DFT results

[HSE12s] Pd3Nb2O8 (space group P-1), on the lattice of Cu3Nb2O8 (remark: doubtful): calculated electronic band gap = 1.95 eV
[LDA] PdVSb (space group F4̄3m), 2.5 GPa: magnetic moment per atom = 0.67 Bohr magnetons per atom
[HSE06] CaYNO (space group P4/mmm): a = 3.418 Å, lattice parameter c = 4.869 Å, density = 4.641 g cm⁻³, average nearest-neighbor distance = 2.417 Å
[PBEsol] Ba2TiOS3 (space group Immm) (remark: doubtful: two programs disagree under PBEsol; without LO-TO splitting): top zone-centre optical mode = 336 cm⁻¹